DFT results

Within rev-vdW-DF2, an ordered monolayer of the phosphonic acid C8H19O3P (R-PO(OH)2 → RPO3H* + H*, R = octyl, H* on a surface anion) on bare tetragonal SrTiO3(001), TiO2-ended (3.3 molecules per nm², 1 per cell) (remark: not checked against measurements) is found to have a monolayer formation energy per molecule from the uncoated substrate and the vapor (negative values favorable) of -3.68 eV and a monolayer formation energy per unit area from the uncoated surface and the gas (negative if favourable) of -12.2 eV/nm².
Within PBEsol ΔSCF on r2SCAN+rVV10 geometries, a surface O atom (bonded to H and Si, and to Ru of the adsorbate; 0.1 Å above the adsorbate-free surface's top heavy atom) beside the adsorbed product of the step O-Ru(EtCp)* + H2O + H2O → O-Ru(OH)* + EtCpH + H2O (earlier: Ru(EtCp)(dmpd) binds at O-H and loses dmpd as Hdmpd; dmpd = 2,4-dimethylpentadienyl) on α-cristobalite SiO2(101) with 4.9 single silanols per nm² (coverage 0.61 per nm²) (remark: its lab check passed, but had no case like this; the product may have lower forms) is found to have an O 1s core-level binding energy (CLBE, from the surface's pre-adsorption vacuum level, aligned to one measured peak) of 539.14 eV and an O 1s binding energy shift relative to the substrate peak of 1.20 eV.
Within r2SCAN meta-GGA, Pt at the fcc Rh Σ5 (310)[001] symmetric tilt GB (most stable site, one solute atom per 0.91 nm²) is found to have a r_min(Pt–Rh) measured from the solute of 2.70 Å, a Bader charge of solute Pt of -0.29 e and a Voronoi atomic volume of segregated Pt of 16.3 Å³.
Within HISS, a N–N defect pair (N_O–N_O) in monoclinic hafnium oxide (on the O site with 4 Hf neighbours at a mean 2.20 Å and the O site with 4 Hf neighbours at a mean 2.20 Å, net spin 1 μB at charge -1 and 0 μB at charge -2, in a metastable form at charge -2) (remark: one charge is never the lowest (negative U); the pair isn't bound at some charges; the host also self-traps holes; such values missed their lab check) is found to have an E_em for hole capture at q = -2 (vertical, if radiative) of 1.42 eV and a vertical absorption energy for exciting a valence band electron to the defect at charge -1 of 3.81 eV.
Within HSE06 (relaxed in HSE06), interstitial H in amorphous In-Ga-Sn oxide (In:Ga:Sn = 4:1:1) (mean over sites, Fermi level at the conduction band minimum, against ½H2) (remark: a learned potential made the glass; not checked against measurements; some of its traps are shallow in r2SCAN, and may ionise in a larger cell) is found to have a defect formation energy, q = -1 of 0.79 eV.
The band of the skeletal bend at CH bonded to Al and two C (mixed with the skeletal bend at CH bonded to two C; one mode per cell) at the reacting site after the step RuCp2 → Ru(C5H5)* + C5H5* on bare aluminum (111) substrate (1.1 nm² cell) was studied in rev-vdW-DF2 (remark: such values missed their lab check in r2SCAN+rVV10; the product may have lower forms), where its vibrational frequency in the harmonic approximation equals 565 cm⁻¹.
Within r2SCAN meta-GGA, an ordered alloy with Y on 1 of 16 Mo sites in Mo (Im-3m) (neutral Mo15Y cell of symmetry Pm-3m, in tension along [100], other stresses relaxed) is found to have a [010] lateral strain at a longitudinal tensile strain of 1% of -0.2 %, a [010] lateral strain at a longitudinal tensile strain of 2.5% of -0.6 %, a [010] lateral strain at a longitudinal tensile strain of 5% of -1.2 %, a [010] lateral strain at a longitudinal tensile strain of 7.5% of -1.8 %, a [010] lateral strain at a longitudinal tensile strain of 10% of -2.5 % and a [010] lateral strain at a longitudinal tensile strain of 12.5% of -3.2 %.
Within r2SCAN-D4/SMD//B3LYP-D4, the reaction of ClO⁻ with Si(OH)F-Si in aqueous solution (Si-Si bond oxidation, (100)-like edge of a Si10 cage cluster capped with H) (3 further explicit waters, etchant at 1 mol/L, multistep oxidation) (remark: this method missed its lab check) is found to have a free energy of the pre-reaction complex with respect to the isolated reactants at 25 °C of 2.9 kJ mol⁻¹, a G_rel of the intermediate (adduct, 25 °C, separated reactants as reference) of -3.1 kJ mol⁻¹, a Gibbs energy of the second transition state relative to the separated reactants (Si-O forms, Si-Si breaks and O-Cl breaks, 25 °C) of -6.6 kJ/mol and a ΔG(separated reactants → product complex) at 25 °C of -473.0 kJ mol⁻¹.